First-principles data

* CaMgSi<sub>2</sub>O<sub>6</sub> with an amorphous structure, reaction Ca-O + H2O → Ca-OH + H-O of one molecule with one Ca-O bond, site-averaged over 2 representative bonds: r2SCAN+rVV10 (remark: barely checked against measurements; a learned potential made the glass; probably about 0.2 eV too low, to judge by coupled cluster on molecules; the search is unsure in glasses with a metal; many such bonds gave no path; the molecule may have easier ways to react; at some sites the attacked bond doesn't fully break) energy of the activated complex relative to the free gas and the bare glass 1.06 eV
* amorphous In-Ga-Zn-O (In:Ga:Zn = 2:1:1), Ga atom (bonded to 4 O at 1.78 to 1.88 Å), undefected host, quenched structure no. 5: LAK on r2SCAN geometries (remark: such values missed their lab check; a learned potential made the glass) C_Q (e²qQ/h) of ⁷¹Ga -18.3 MHz